Computed values

barium tin sulfide Ba2Sn3S8 [C2/m], temperature: 600 K by r2SCAN+rVV10 -> cubic forces at classical thermal displacements percent of harmonic 27, four phonon percent of heat carrying phonons scattering 10, tunnelling percent of conductivity 20
rubidium magnesium antimonide RbMg4Sb3 [P4/mmm], temperature: 300 K by r2SCAN+rVV10 -> cubic forces at classical thermal displacements percent of harmonic 22, four phonon percent of heat carrying phonons scattering 18, tunnelling percent of conductivity 4
α-NaFeO2-type SrHfN2 [R-3m], temperature: 300 K by r2SCAN -> cubic forces at classical thermal displacements percent of harmonic 13, four phonon percent of heat carrying phonons scattering 14, tunnelling percent of conductivity 4
TiRh3 [Pm-3m], at 600 K by r2SCAN -> cubic forces at classical thermal displacements percent of harmonic 21, four phonon percent of heat carrying phonons scattering 25, tunnelling percent of conductivity 2
scandium bromide ScBr3 [R-3], temperature: 600 K by r2SCAN+rVV10 -> cubic forces at classical thermal displacements percent of harmonic 28, four phonon percent of heat carrying phonons scattering 24, tunnelling percent of conductivity 19
yttrium scandium nitride Y2ScN3 [P-3m1], temperature: 600 K by r2SCAN -> cubic forces at classical thermal displacements percent of harmonic 15, four phonon percent of heat carrying phonons scattering 16, tunnelling percent of conductivity 11
SbP5 [Cm], temperature: 300 K by r2SCAN+rVV10 -> cubic forces at classical thermal displacements percent of harmonic 15, four phonon percent of heat carrying phonons scattering 11, tunnelling percent of conductivity 1
Gd2Si2O7 [Pnma], at 600 K by r2SCAN -> cubic forces at classical thermal displacements percent of harmonic 20, four phonon percent of heat carrying phonons scattering 9, tunnelling percent of conductivity 20
Ba3MnSb2O9 [C2/c], temperature: 300 K by r2SCAN+U -> cubic forces at classical thermal displacements percent of harmonic 17, four phonon percent of heat carrying phonons scattering 20, tunnelling percent of conductivity 26
CaMnO3 [R-3], at 300 K by r2SCAN+U -> cubic forces at classical thermal displacements percent of harmonic 14, four phonon percent of heat carrying phonons scattering 3, tunnelling percent of conductivity 4
Cu2GeSe3 [Cc], temperature: 300 K by r2SCAN -> cubic forces at classical thermal displacements percent of harmonic 23, four phonon percent of heat carrying phonons scattering 12
hafnium ruthenium palladium antimonide Hf2RuPdSb2 [I-42d], temperature: 300 K by r2SCAN -> cubic forces at classical thermal displacements percent of harmonic 13, four phonon percent of heat carrying phonons scattering 3, tunnelling percent of conductivity 3
LaPS [Pnma], at 300 K by r2SCAN -> cubic forces at classical thermal displacements percent of harmonic 17, four phonon percent of heat carrying phonons scattering 4, tunnelling percent of conductivity 3
K2Sb4O11 [C2/m], temperature: 300 K by r2SCAN -> cubic forces at classical thermal displacements percent of harmonic 14, four phonon percent of heat carrying phonons scattering 19, tunnelling percent of conductivity 41
BaAu2SiS4 [I222], at 600 K by r2SCAN+rVV10 -> cubic forces at classical thermal displacements percent of harmonic 27, four phonon percent of heat carrying phonons scattering 22, tunnelling percent of conductivity 15
PtCrSbO6 [P4_2nm], temperature: 300 K by r2SCAN+U -> cubic forces at classical thermal displacements percent of harmonic 13, four phonon percent of heat carrying phonons scattering 7, tunnelling percent of conductivity 1
magnesium tin oxide MgSn2O3 [Pnma], temperature: 300 K by r2SCAN -> cubic forces at classical thermal displacements percent of harmonic 18, four phonon percent of heat carrying phonons scattering 10, tunnelling percent of conductivity 9
α-BP3N6, temperature: 600 K by r2SCAN -> cubic forces at classical thermal displacements percent of harmonic 14, four phonon percent of heat carrying phonons scattering 6, tunnelling percent of conductivity 3
mercury iridium sulfide HgIr2S4 [Fd-3m], temperature: 300 K by r2SCAN -> cubic forces at classical thermal displacements percent of harmonic 13, four phonon percent of heat carrying phonons scattering 9, tunnelling percent of conductivity 3
K2MoO2S2 [C2/c], temperature: 300 K by r2SCAN+rVV10 -> cubic forces at classical thermal displacements percent of harmonic 16, four phonon percent of heat carrying phonons scattering 16, tunnelling percent of conductivity 15
La4MnOSe6 [P6_3mc], temperature: 300 K by r2SCAN -> cubic forces at classical thermal displacements percent of harmonic 17, four phonon percent of heat carrying phonons scattering 17, tunnelling percent of conductivity 43
zinc manganese iridium oxide ZnMnIrO6 [P-31c], temperature: 300 K by r2SCAN+U -> cubic forces at classical thermal displacements percent of harmonic 13, four phonon percent of heat carrying phonons scattering 8, tunnelling percent of conductivity 3
La3ONSe2 [C2/m], temperature: 600 K by r2SCAN -> cubic forces at classical thermal displacements percent of harmonic 22, four phonon percent of heat carrying phonons scattering 17, tunnelling percent of conductivity 17
platinum chromium tin oxide PtCrSnO6 [P4_2nm], temperature: 600 K by r2SCAN -> cubic forces at classical thermal displacements percent of harmonic 19, four phonon percent of heat carrying phonons scattering 5, tunnelling percent of conductivity 4
Nd3AgSiS7 [P6_3], temperature: 600 K by r2SCAN -> cubic forces at classical thermal displacements percent of harmonic 24, four phonon percent of heat carrying phonons scattering 11, tunnelling percent of conductivity 21
ordered Ba0.5Ca0.5As [P-6m2], temperature: 600 K by r2SCAN+rVV10 -> cubic forces at classical thermal displacements percent of harmonic 30, four phonon percent of heat carrying phonons scattering 12, tunnelling percent of conductivity 3
indium hafnium tantalum oxide InHfTaO6 [P-31c], temperature: 600 K by r2SCAN -> cubic forces at classical thermal displacements percent of harmonic 19, four phonon percent of heat carrying phonons scattering 10, tunnelling percent of conductivity 15
CoAsO4 [I4_1md], temperature: 300 K by r2SCAN+U -> cubic forces at classical thermal displacements percent of harmonic 10, four phonon percent of heat carrying phonons scattering 6, tunnelling percent of conductivity 1
rubidium gold silicide Rb3AuSi4 [Pmmn], temperature: 300 K by r2SCAN -> cubic forces at classical thermal displacements percent of harmonic 22, four phonon percent of heat carrying phonons scattering 16, tunnelling percent of conductivity 12
lithium copper tungsten oxide Li2CuW2O8 [P-1], temperature: 600 K by r2SCAN -> cubic forces at classical thermal displacements percent of harmonic 22, four phonon percent of heat carrying phonons scattering 15, tunnelling percent of conductivity 23
double perovskite Sr2CaTeO6, temperature: 300 K by r2SCAN -> cubic forces at classical thermal displacements percent of harmonic 14, four phonon percent of heat carrying phonons scattering 12, tunnelling percent of conductivity 11
Ag2ZrTeO6 [R-3], at 600 K by r2SCAN -> cubic forces at classical thermal displacements percent of harmonic 21, four phonon percent of heat carrying phonons scattering 26, tunnelling percent of conductivity 27